| formula | system | functional | remark | solution energy at the saddle point of the lowest-barrier hop, relative to bulk Nb [eV] |
|---|---|---|---|---|
| excess Nb atom in non-crystalline Ni55W45 | relaxed from the largest voids, mean over sites | r²SCAN | not checked against measurements; a learned potential made the glass; other atoms move most in some hops | 2.74 |